Computed values

BaO12W4 in Im-3m, cubic, Ti dopant on a W site, 1 of 8 replaced by rev-vdW-DF2 (remark: doubtful: it includes the strain energy of another functional's geometry) → substitution energy -1.82 eV
Se10Ta3V in Pm, monoclinic by r²SCAN+D3(BJ) → hole mass (harmonic mean over directions) 0.791 m_e, energy of mixing from V2Se5 and Ta2Se5 in the Pmmn structure 4.195 meV/atom